{"formula": "Li3NdBi2", "sg": "P-3m1", "xc": "r²SCAN", "L* value": 70, "a* (CIELAB colour)": 5, "CIE b*": -3, "C*ab": 5}
{"formula": "calcium nickel oxide Ca3Ni2O6", "sg": "I4/mmm, tetragonal", "xc": "r2SCAN+U", "Ni 3d electron count per atom (filled states)": 8.1, "EF-referenced center of mass of the occupied Ni 3d partial DOS [eV]": -3.59, "O 2p electron count per atom (filled states)": 5.2, "EF-referenced center of mass of the occupied O 2p partial DOS [eV]": -2.50}
{"formula": "BaPdGe3", "sg": "Cmcm", "xc": "r²SCAN", "density of states at the Fermi level [per eV per atom]": 0.31}
{"formula": "cesium bismuth indium bromide CsBiIn2Br6", "sg": "R3, rhombohedral", "xc": "r2SCAN+rVV10", "hull distance [meV atom⁻¹]": 134, "cohesive energy [eV per atom]": 2.74, "volumetric mass density [g/cm^3]": 4.38, "formation energy per atom including spin-orbit coupling [eV per atom]": -0.955}